Simulation summary

rhombohedral MnZrO3 (space group No. 161) by r2SCAN → lattice parameter along the a axis 5.393 Å, c-axis lattice parameter 14.46 Å, crystallographic density D_x 5.313 g/cm³, nearest-neighbor distance averaged over all atoms 2.062 Å, shortest Mn–X distance (X in the first shell) 2.101 Å, maximum distance from Mn to its first-shell neighbors 2.328 Å
monoclinic La4SiGeBr4 (space group No. 10) by B1WC → computed band gap E_g 0.97 eV
rhombohedral Na3LaCl6 (space group No. 146) by PET-OMat-S (machine-learned potential) → lowest q = 0 optical phonon frequency ν_opt (minus sign if imaginary) 68.94 1/cm
trigonal BaGeV2O8 (space group No. 164) by r2SCAN → bulk modulus B_0 85 GPa
BaCuZn2 (space group Cmcm) by r2SCAN → average volume per atom 22.7 Å3/atom
orthorhombic InGaPSb (space group No. 17), +3% biaxial strain in the (001) plane by SG4 → average volume per atom 27.4 Å3/atom
triclinic C7H5Cl2NO2 (space group No. 2), on the lattice of C7H5Br2NO2 by rVV10 (remark: doubtful) → average electron effective mass 5.88 m0
WMn2Al (space group P4/mmm) by rSCAN (remark: doubtful) → net spin moment 1.29 Bohr magnetons per atom
monoclinic ordered HfSe1.25S0.75 (space group No. 6), Pm order with 46% unlike pairs by optB86b-vdW → computed min. direct gap 0.543 eV
orthorhombic MgHf4TiNi6 (space group No. 44), -1% biaxial strain in the (001) plane by vdW-DF2 → average DOS within approximately ±0.4 eV of the Fermi level 0.817 states/eV per atom
tetragonal RbCl2 (space group No. 139), -1.5% biaxial strain in the (110) plane by HISS → average volume per atom 37.6 Å3/atom
hexagonal SrCaPt6Al4 (space group No. 191) by HSE06 → bulk modulus B_0 140 GPa
trigonal LiIrS2 (space group No. 164) by HSE06 → single-crystal elastic constant C33 92.23 GPa, single-crystal elastic constant C44 29.46 GPa, Poisson's ratio (Voigt–Reuss–Hill average) 0.265, polycrystalline longitudinal sound velocity 4.555 km/s, aggregate shear-wave velocity V_S 2.577 km/s, Debye temperature (elastic) 340.3 K
tetragonal MnCo4In5 (space group No. 123) by PBEsol → crystallographic density D_x 9.601 g/cm³, nearest-neighbor distance averaged over all atoms 2.673 Å, lattice parameter along the a axis 3.052 Å, c-axis lattice parameter 16.06 Å, average distance from the In site to its first coordination shell 2.766 Å
monoclinic CrAs3Se6S2 (space group No. 12) by rev-vdW-DF2 → ΔH_f -0.18 eV per atom
La2AlTe (space group R-3m) by SevenNet-l3i5 (machine-learned potential) (remark: doubtful: it relaxed to a cell whose proportions differ from the given one's by over 8%) → average volume per atom 34.5 Å3/atom
monoclinic Bi2AlSbTe6 (space group No. 6) by HSE06 → computed band gap E_g 0.44 eV
cubic FeIr3 (space group No. 221), +1.6% uniaxial strain along [001] by PBEsol+DMFT → largest long-lived d-shell local moment in the paramagnetic state 0.885 μB, largest instantaneous d-shell magnetic moment 2.062 μB, quasiparticle mass enhancement 1.439
tetragonal Pd9NiAg2 (space group No. 123), -3% biaxial strain in the (001) plane by PBEsol → average DOS within approximately ±0.4 eV of the Fermi level 1.262 states/eV per atom, spin polarization near the Fermi level -18.61 %, strain energy per atom 16.01 meV atom⁻¹, mean in-plane stress σ_∥ (positive = tensile) -6.342 GPa
rhombohedral Co3Pd2 (space group No. 166), no spin by HSE06 (remark: doubtful: it includes the strain energy of another functional's geometry) → relative energy (reference: run with ferromagnetic initial moments) 1558 meV per Co atom
hexagonal Hf6RhPb2 (space group No. 189) by PBEsol → average volume per atom 21.1 Å3/atom
monoclinic NiAgCu2 (space group No. 10) by r2SCAN → ΔH_f 0.17 eV per atom
tetragonal MnIr3 (space group No. 139), spins 120° spiral by r2SCAN → net spin moment 0.00 Bohr magnetons per atom
tetragonal LiAuAl2Se4 (space group No. 121) by PBEsol → computed min. direct gap 1.223 eV